alpha-PbF2 (space group Pnma), (010) surface, 5.8 Å film by DFT (r2SCAN) → surface energy σ 0.39 J/m2